DFT results

Calculations on the gas-phase dissociative electron attachment e⁻ + As(OH)2 → As(OH) + OH⁻ with r2SCAN-D4//ωB97X-D3(BJ) (remark: not checked against measurements) yield a thermochemical threshold energy at 0 K of 1.87 eV.
Calculations on the gas-phase ion-pair formation e⁻ + GaH(OMe) → Ga(OMe)⁺ + H⁻ + e⁻ with ωB97M-V//ωB97X-D3(BJ) (remark: not checked against measurements) yield a thermochemical threshold energy at 0 K of 9.13 eV.
Calculations on the gas-phase dissociative electron attachment e⁻ + Ge(O)Me2 → Ge(O)Me⁻ + CH3 with r2SCAN-D4//ωB97X-D3(BJ) (remark: not checked against measurements) yield a thermochemical threshold energy at 0 K of 0.67 eV.
Calculations on the gas-phase dissociative electron attachment e⁻ + BMe(NMe2) → BMe + NMe2⁻ with CCSD(T)//ωB97X-D3(BJ) (remark: not checked against measurements) yield a thermochemical threshold energy at 0 K of 3.54 eV.
Calculations on the gas-phase ion-pair formation e⁻ + La(tBu)Cl2 → La(tBu)Cl⁺ (rearranged) + Cl⁻ + e⁻ with B2GP-PLYP-D3(BJ)//ωB97X-D3(BJ) (remark: not checked against measurements) yield a thermochemical threshold energy at 0 K of 6.95 eV.
Calculations on the gas-phase dissociative ionization e⁻ + SiEt2Cl2 → SiEtCl2 + C2H5⁺ + 2 e⁻ with ωB97M-V//ωB97X-D3(BJ) (remark: not checked against measurements) yield a thermochemical threshold energy at 0 K of 11.87 eV.
With r2SCAN-D4//ωB97X-D3(BJ), we obtain for the gas-phase dissociative ionization e⁻ + MgH(OiPr) → Mg(OiPr) + H⁺ + 2 e⁻ (remark: not checked against measurements) a thermochemical threshold energy at 0 K of 16.42 eV.
Calculations on the gas-phase dissociative ionization e⁻ + Ga(allyl)3 → Ga(allyl)2⁺ + allyl + 2 e⁻ with PBE0-D3(BJ)//ωB97X-D3(BJ) (remark: not checked against measurements) yield a thermochemical threshold energy at 0 K of 8.26 eV.
Calculations on I⁻ formation from gaseous BBr2I by electron-induced ion-pair dissociation, leaving BBr2⁺ with ωB97M-V//ωB97X-D3(BJ) (remark: not checked against measurements) yield a thermochemical threshold energy at 0 K of 7.47 eV.
With B2GP-PLYP-D3(BJ)//ωB97X-D3(BJ), we obtain for the O⁺ + CN⁻ ion-pair channel of gas-phase NCO under electron impact (parent molecule: the neutral radical of the isocyanato ligand) (remark: not checked against measurements) a thermochemical threshold energy at 0 K of 15.55 eV.
With PBE0-D3(BJ)//ωB97X-D3(BJ), we obtain for the gas-phase dissociative ionization e⁻ + HfFCl3 → HfFCl2 + Cl⁺ + 2 e⁻ (remark: not checked against measurements) a thermochemical threshold energy at 0 K of 18.17 eV.
Calculations on the gas-phase dissociative electron attachment e⁻ + Hthd → (CH3)3CCCHC(O)C(CH3)3 + OH⁻ (parent molecule: 2,2,6,6-tetramethyl-3,5-heptanedione (enol)) with B2GP-PLYP-D3(BJ)//ωB97X-D3(BJ) (remark: not checked against measurements) yield a thermochemical threshold energy at 0 K of 3.37 eV.
With PBE0-D3(BJ)//ωB97X-D3(BJ), we obtain for O-atom loss on electron ionization of gaseous WOF4 (products: WF4⁺ + O + 2 e⁻) (remark: not checked against measurements) a thermochemical threshold energy at 0 K of 15.92 eV.
Calculations on the gas-phase reaction e + Zn(OH) → Zn⁺ + OH + 2e with ωB97M-V//ωB97X-D3(BJ) (remark: not checked against measurements) yield a thermochemical threshold energy at 0 K of 11.17 eV.
With B2GP-PLYP-D3(BJ)//ωB97X-D3(BJ), we obtain for the gas-phase dissociative ionization e⁻ + Cu(NEtMe) → Cu⁺ + NEtMe + 2 e⁻ (remark: not checked against measurements) a thermochemical threshold energy at 0 K of 9.79 eV.
Calculations on the gas-phase dissociative ionization e⁻ + InMe2Cl → InMe2 + Cl⁺ + 2 e⁻ with CCSD(T)//ωB97X-D3(BJ) (remark: not checked against measurements) yield a thermochemical threshold energy at 0 K of 17.22 eV.
With ωB97M-V//ωB97X-D3(BJ), we obtain for fragmentation of the vapor-phase pyridine complex AlH3(C5H5N) on electron capture into H⁻ and AlH2(C5H5N) (py: pyridine) (remark: not checked against measurements) a thermochemical threshold energy at 0 K of 2.62 eV.
With B2GP-PLYP-D3(BJ)//ωB97X-D3(BJ), we obtain for the gas-phase dissociative ionization e⁻ + Ta(O)H(OiPr)2 → TaH(OiPr)2⁺ + O + 2 e⁻ (remark: not checked against measurements) a thermochemical threshold energy at 0 K of 14.38 eV.
With ωB97M-V//ωB97X-D3(BJ), we obtain for H-atom loss on electron ionization of gaseous BHCl2 (products: BCl2⁺ + H + 2 e⁻) (remark: not checked against measurements) a thermochemical threshold energy at 0 K of 11.72 eV.
With B2GP-PLYP-D3(BJ)//ωB97X-D3(BJ), we obtain for the gas-phase ion-pair formation e⁻ + BMe2(NMe2) → BMe2⁺ + NMe2⁻ + e⁻ (remark: not checked against measurements) a thermochemical threshold energy at 0 K of 10.76 eV.
With ωB97M-V//ωB97X-D3(BJ), we obtain for e + SiH(NH2)2 → NH2 + SiH(NH2)+ + 2e (dissociative ionization, gas phase) (remark: not checked against measurements) a thermochemical threshold energy at 0 K of 11.14 eV.
With ωB97M-V//ωB97X-D3(BJ), we obtain for the gas-phase dissociative electron attachment e⁻ + In(NMe3) → In⁻ + NMe3 (remark: not checked against measurements; an atom's spin-orbit lowering may be too small) a thermochemical threshold energy at 0 K of 0.10 eV.
Calculations on the gas-phase ion-pair formation e⁻ + Cu(acac)(NCMe) → Cu(acac)⁻ + MeCN⁺ + e⁻ (NCMe: acetonitrile, acac: acetylacetonato) with r2SCAN-D4//ωB97X-D3(BJ) (remark: not checked against measurements) yield a thermochemical threshold energy at 0 K of 12.64 eV.
Calculations on H⁻ formation from gaseous BH2(SiH3) by electron-induced ion-pair dissociation, leaving BH(SiH3)⁺ with r2SCAN-D4//ωB97X-D3(BJ) (remark: not checked against measurements) yield a thermochemical threshold energy at 0 K of 11.21 eV.
With PBE0-D3(BJ)//ωB97X-D3(BJ), we obtain for the gas-phase ion-pair formation e⁻ + SnH2Et → SnHEt⁺ + H⁻ + e⁻ (remark: not checked against measurements) a thermochemical threshold energy at 0 K of 9.18 eV.
With ωB97M-V//ωB97X-D3(BJ), we obtain for the gas-phase ion-pair formation e⁻ + SiH3(NH2) → SiH3⁺ + NH2⁻ + e⁻ (remark: not checked against measurements) a thermochemical threshold energy at 0 K of 11.70 eV.
With B2GP-PLYP-D3(BJ)//ωB97X-D3(BJ), we obtain for the gas-phase dissociative ionization e⁻ + AlMe2(vinyl) → AlMe(vinyl) + CH3⁺ + 2 e⁻ (remark: not checked against measurements) a thermochemical threshold energy at 0 K of 13.25 eV.
Calculations on the gas-phase dissociative ionization e⁻ + Co(tBu-dad) → Co⁺ + tBu-dad + 2 e⁻ (tBu-dad: 1,4-di-tert-butyl-1,4-diazabutadiene) with r2SCAN-D4//ωB97X-D3(BJ) (remark: not checked against measurements; a ground state's spin is unsure) yield a thermochemical threshold energy at 0 K of 10.33 eV.
Calculations on H⁻ formation from gaseous Mo(O)H by electron-induced ion-pair dissociation, leaving MoO⁺ with B2GP-PLYP-D3(BJ)//ωB97X-D3(BJ) (remark: not checked against measurements; a ground state's spin is unsure) yield a thermochemical threshold energy at 0 K of 9.81 eV.
Calculations on the gas-phase dissociative ionization e⁻ + SiH3(dmp) → SiH2(dmp)⁺ + H + 2 e⁻ (dmp: 3-dimethylaminopropyl) with B2GP-PLYP-D3(BJ)//ωB97X-D3(BJ) (remark: not checked against measurements) yield a thermochemical threshold energy at 0 K of 7.85 eV.
Calculations on the dissociative attachment process e + C2HF5 → F⁻ + CF3CHF in the gas phase (parent molecule: pentafluoroethane) with ωB97M-V//ωB97X-D3(BJ) (remark: not checked against measurements) yield a thermochemical threshold energy at 0 K of 1.71 eV.
With r2SCAN-D4//ωB97X-D3(BJ), we obtain for the gas-phase dissociative electron attachment e⁻ + SnH2(OMe)2 → SnH2(OMe) + OCH3⁻ (remark: not checked against measurements) a thermochemical threshold energy at 0 K of 1.68 eV.